DFT results

When CoPt2Cu in P4/mmm, #123 is calculated with PBEsol+SOC, the magnetic moment is 0.63 μB/atom.
We ran r2SCAN meta-GGA on PbRuTeO6 in P312 (at 5 GPa) and found that its magnetic moment is 0.22 μB/atom.